Calculated properties

Br2 Nb1 Te2 (No. 12); r²SCAN+rVV10; ΔHf: -0.68 eV per atom
Cs1 Na1 Rb1 Sb1 (No. 164); HSEsol; ΔHf: -0.48 eV per atom
molybdomenite (lead selenite); r2SCAN; ΔHf: -1.12 eV per atom; vs measured: formation enthalpy -537.6 kJ/mol (monoclinic, 298 K)
B1 Fe1 Ni1 (No. 127); r2SCAN; ΔHf: -0.20 eV per atom
K2 O5 Y2 Zn1 (No. 156); HSE06; ΔHf: -2.56 eV per atom
Br6 Mn1 Nb1 (No. 148); r²SCAN+U+rVV10; ΔHf: -1.05 eV per atom
barium titanium sulfide (No. 194); r2SCAN; ΔHf: -1.93 eV per atom
KLu2AuO4 (P-3m1); r2SCAN; ΔHf: -2.71 eV per atom
CrVO4-type aluminum phosphate; r²SCAN+rVV10; ΔHf: -2.86 eV per atom; vs measured: AlPO4 (phase not stated): formation enthalpy -1733.8 kJ/mol (single crystal, 298 K)
vacancy-ordered double perovskite cesium hexachlorostannate (No. 225); r²SCAN+rVV10; ΔHf: -1.88 eV per atom
Cs5NaAs2 (R-3m); r²SCAN+rVV10; ΔHf: -0.46 eV per atom
WMoRe2 (Fm-3m); r2SCAN; ΔHf: 0.07 eV per atom
Cs2FeO3 (C2/c); r²SCAN+U; ΔHf: -1.54 eV per atom
Ir1 Li1 O6 Sr2 (No. 87); r2SCAN; ΔHf: -2.02 eV per atom
alpha-ferric oxide (No. 167); HSE06+D3; ΔHf: -1.77 eV per atom; vs measured: formation enthalpy -824 kJ/mol (trigonal)
In1 La2 Ru2 (No. 127), no spin; r2SCAN; ΔHf: -0.30 eV per atom
Tl2NiMnCl6 (P4/mbm); r²SCAN+U; ΔHf: -1.27 eV per atom
Mn2 O6 V1 (No. 136); r²SCAN+U; ΔHf: -2.07 eV per atom
Ag1 I5 Li4 (No. 82); r²SCAN+rVV10; ΔHf: -1.14 eV per atom
Eu2C6SF (P3m1); r2SCAN; ΔHf: -1.11 eV per atom
Be1 Ni2 Si1 (No. 225); PBE; ΔHf: -0.52 eV per atom
Ba1 Pt1 Sn1 (No. 194); r2SCAN; ΔHf: -0.84 eV per atom
Li2Cu2ThS4 (R-3m); r2SCAN; ΔHf: -1.23 eV per atom
Se1 Te1 W1 (No. 6); r²SCAN+rVV10; ΔHf: -0.32 eV per atom
Ca4 Fe4 O11 (No. 1); r2SCAN; ΔHf: -2.31 eV per atom
Fe2BeB2 (P4/mbm); PBEsol; ΔHf: -0.47 eV per atom
Ba1 C1 F2 O3 Zn1 (No. 176), no spin; r²SCAN+rVV10; ΔHf: -2.62 eV per atom
Ca3 Co4 Ga4 (No. 217); r2SCAN; ΔHf: -0.29 eV per atom
Ga1 Gd1 O12 Rb2 Si4 (No. 15); r2SCAN; ΔHf: -2.94 eV per atom
YFeSi (P4/nmm), no spin; r²SCAN+rVV10; ΔHf: -0.51 eV per atom
K2 O2 Rh1 (No. 71); r²SCAN+rVV10; ΔHf: -1.18 eV per atom
Be1 S2 Zn1 (No. 33); PBE; ΔHf: -0.93 eV per atom